Calculated properties

| Compound | Symmetry | Case | Method | Result |
|---|---|---|---|---|
| V2CrRe | Fm-3m | (210) surface | DFT (r2SCAN) | surface formation energy 3.30 J/m2 |
| Ag2Cu7 | I4/mmm | - | DFT (LDA) | K_0 173 GPa |